First-principles data

formula  symmetry  system  functional  theoretical bandgap energy [eV]
ZrCaN<sub>2</sub>  #166  -  DFT-HSE06  1.42
PtSe  #131  -  DFT-r2SCAN  0.16
TiScN  #187  lattice fixed to that of ScZrN  r2SCAN-L  0.00
GaMgBa  #129  lattice fixed to that of BaMgSi  DFT-HSE06  0.00